r2SCAN + transition-state theory with r2SCAN vibrations run on RhSi in No. 62, 0.2 at.% Si-rich (remark: this method missed its lab check on diffusion in compounds; a lower path may exist) finished: diffusion activation energy Q of Rh along [010] for net transport, not tracer diffusion, at 300 °C = 2.84 eV, log₁₀(D_b / cm² s⁻¹) for net Rh transport at 100 °C (non-tracer) = -42.8, log₁₀(D_b / cm² s⁻¹) for net Rh transport at 300 °C (non-tracer) = -29.4, log₁₀(D_b / cm² s⁻¹) for net Rh transport at 400 °C (non-tracer) = -25.7, pre-exponential factor of the net-transport (non-tracer) diffusion coefficient of Rh along the b axis = 4e-05 cm²/s, b-axis diffusion activation volume of Rh for net transport, not tracer diffusion = 1.11 atomic volumes